DFT results

- indium gallium zinc oxide (space group R3m, rhombohedral), point defect B_In: hybrid DFT (HSE06) (remark: further charges may be stable) (2+/0) transition level above the valence band 0.89 eV, (2+/0) transition level below the conduction band 2.14 eV
- C15H10CdO6 (space group P2/c, monoclinic), point defect S_O, 4g site at (0.15, 0.13, 0.43): r²SCAN+rVV10 with HSE06 band edges ZPL energy for electron capture by the +1 charge state 2.68 eV, relaxation energy for electron capture in charge state +1 0.82 eV, average vibrational quantum for electron capture by a centre of charge +1 84 meV, classical energy barrier to non-radiative electron capture by the defect in charge state +1 1.07 eV, PL band maximum ħω_max for radiative capture of a CBM electron in charge state +1 1.86 eV, free-to-bound emission linewidth at 300 K (electron capture in charge state +1) 0.64 eV
- ZnSc2O4 spinel, point defect O_i, in the growth limit that most favours this defect: r²SCAN with HSE06 band edges (remark: further charges may be stable) energy of defect formation with the Fermi level at the gap centre 2.95 eV
- Ba3Te2O9 (space group P63/mmc, hexagonal), point defect H_i: hybrid DFT (HSE06) (+/-) transition level above the valence band 3.21 eV, (+/-) transition level below the conduction band 1.29 eV
- YCu2O4 (space group C2/c), (11-1) surface, ending in O over O and 3 Cu, from the bulk band edges: hybrid DFT (HSE06) ionization potential (IP) 8.62 eV
- GaF3 (space group R-3c), interstitial Li, in the growth that favours it most: r²SCAN with HSE06 band edges (remark: further charges may be stable) energy of defect formation with the Fermi level at the gap centre -1.67 eV
- LaV2O6(IO3) (space group Pbcm, orthorhombic), point defect H_i: r²SCAN with HSE06 band edges (remark: further charges may be stable) zero-phonon line (ZPL) for hole capture at q = 0 2.50 eV, reorganization energy for hole capture by the q = 0 defect 0.80 eV, emission peak energy for radiative hole capture in charge state 0 1.70 eV, emission FWHM at 300 K for hole capture in charge state 0 0.63 eV
- Ge5Si11 (100) surface (space group Cm, monoclinic), top layer GeSi3, then Ge2Si2, GeSi3 and GeSi3 and, on the other side, top layer Ge2Si2, then GeSi3 and GeSi3: DFT (r2SCAN) avg. surface energy γ_s 1.39 J m⁻², unoccupied surface-state depth (E_c − E_ss) 0.55 eV, mean direction-averaged surface stress (tensile positive) 1.3 N/m
- Cu2Al2TeS3 (space group C2), (11-1) surface, ending in CuAlTeS over Cu, from the bulk band edges: DFT (r2SCAN) ionization potential (IP) 5.52 eV
- ThP2 (space group Pnma, orthorhombic): DFT (r2SCAN) average volume per atom 22.0 Å³/atom
- BiSb3Te6 (space group R-3m, rhombohedral), point defect Te_i, in the growth limit that most favours this defect: r²SCAN+rVV10 with HSE06 band edges defect formation energy ΔH_D,q (q = +4, E_F = E_V) 2.08 eV, defect formation energy ΔH_D,q (q = +3, E_F = E_V) 2.18 eV, defect formation energy ΔH_D,q (q = +2, E_F = E_V) 2.05 eV, defect formation energy ΔH_D,q (q = +1, E_F = E_V) 2.11 eV, defect formation energy ΔH_D,q (q = 0, E_F = E_V) 1.97 eV, defect formation energy ΔH_D,q (q = -2, E_F = E_V) 3.96 eV
- ordered inverse spinel zinc orthotitanate, point defect Li_Zn, 4a (0, 0.24, 0): r²SCAN with HSE06 band edges (remark: further charges may be stable) number of unpaired electrons (q = 0) 1, number of unpaired electrons (q = -1) 0.00